Simulation summary

Crystal & Symmetry & Theory & Calculated band-gap energy [eV] & expt. \\
\hline
CaTiO3 & R-3c & HSE06 & 3.89 & CaTiO3 (Pnma): band gap 3.6 eV (approximate) \\
antiperovskite CCo$_{3}$Zn & - & r²SCAN & 0.00 & - \\
cubic F$_{6}$HgPtRb$_{2}$ & Fm$\bar{3}$m, cubic & r²SCAN & 1.77 & - \\
monoclinic Fe$_{2}$H$_{12}$Mg$_{5}$ & Cm, monoclinic & HSE06 & 1.30 & - \\
monoclinic AgS$_{4}$TaTl$_{2}$ & C2/c, monoclinic & HSE06 & 2.74 & - \\
monoclinic Bi$_{3}$HO$_{4}$S & P2$_{1}$/m, monoclinic & HSE06 & 1.77 & - \\
LiCu2SbS4 & P-42m & HSE06 & 0.67 & - \\
Na2NiTcO4 & P2/m & r²SCAN+U & 1.65 & - \\
Bi2TeCl & R-3m & r²SCAN+rVV10 & 0.00 & - \\
cristobalite-type AsBO$_{4}$ & - & HSE06 & 6.86 & - \\
rhombohedral Br$_{6}$GaNb & R$\bar{3}$, rhombohedral & HSE06 & 0.81 & - \\
triclinic CoF$_{6}$KSr & P$\bar{1}$, triclinic & r²SCAN+U & 2.17 & - \\
cubic CuS & F$\bar{4}$3m, cubic & r²SCAN+rVV10 & 0.00 & - \\
CsHgCl2F & I4/mcm & HSE06 & 1.71 & - \\
tetragonal Hf$_{3}$MgRe$_{2}$ & P4/mmm, tetragonal & r²SCAN & 0.00 & - \\
tetragonal CdCl$_{2}$Cs$_{2}$I$_{2}$ & I4/mmm, tetragonal & HSE06 & 3.39 & - \\